First-principles data

## Ta in place of one Si atom 1.9 Å below the Co/Si-terminated CoSi2(110) surface
r2SCAN+rVV10 on rescaled rev-vdW-DF2 geometries results
remark: the same calculation in rev-vdW-DF2 missed its lab check on pure metals
energy to replace one silicon atom with tantalum using the elemental solids as reservoirs: 0.38 eV
segregation energy ΔE_seg referenced to a like site 3.8 Å beneath the surface (negative values favour this site): -0.24 eV

## substitutional V on the W site in amorphous W₆₄B₂₀N₁₆, mean value over the sites sampled
PBEsol on r2SCAN geometries results
remark: not checked against measurements; a learned potential made the glass
E_sub (vs. bulk V and bulk W): -0.85 eV

## one germanium atom incorporated on the nickel sublattice of NiSi at 1.6 Å below the Ni/Si-terminated (010) face, cell edges b₀ < a₀ < c₀, Ge sits off the site in the optimized structure
rev-vdW-DF2 results
remark: this method missed its lab check on pure metals; metastable, as a structure with a displaced host atom lies lower
E_sub (Ge from Ge(s), Ni to FM Ni(s)): 2.21 eV
segregation energy ΔE_seg referenced to a like site 5.0 Å beneath the surface (negative values favour this site): -0.93 eV

## Zr_Si in tetragonal MoSi₂(110) (Mo/Si termination, site depth 4.5 Å)
BEEF-vdW on rescaled rev-vdW-DF2 geometries results
remark: the same calculation in rev-vdW-DF2 missed its lab check on pure metals
energy to replace one silicon atom with zirconium using the elemental solids as reservoirs: 1.93 eV

## S in place of one Ti atom 4.2 Å below the TiN(100) surface
r2SCAN+rVV10 on rescaled rev-vdW-DF2 geometries results
remark: the same calculation in rev-vdW-DF2 missed its lab check on pure metals
substitution energy ΔE_sub (S reservoir: H₂S gas minus H₂, Ti reservoir: solid Ti): 7.79 eV

## substitutional Pd on a top-layer Ti site of the Si/Ti-terminated C54 TiSi₂(131) surface, a < b < c setting
r2SCAN+rVV10 on rescaled rev-vdW-DF2 geometries results
remark: the same calculation in rev-vdW-DF2 missed its lab check on pure metals
energy to replace one titanium atom with palladium using the elemental solids as reservoirs: -0.40 eV
segregation energy ΔE_seg referenced to a like site 4.6 Å beneath the surface (negative values favour this site): -1.74 eV

## S in place of one Al atom 5.7 Å below the Al-terminated NiAl(100) surface
r2SCAN+rVV10 on rescaled rev-vdW-DF2 geometries results
remark: the same calculation in rev-vdW-DF2 missed its lab check on pure metals; the clean slab may be magnetic
substitution energy ΔE_sub (S reservoir: H₂S gas minus H₂, Al reservoir: solid Al): 2.91 eV

## substitutional Re on the Ta site in amorphous TaB₂, mean value over the sites sampled
RPBE on r2SCAN geometries results
remark: not checked against measurements; a learned potential made the glass
E_sub (vs. bulk Re and bulk Ta): 1.41 eV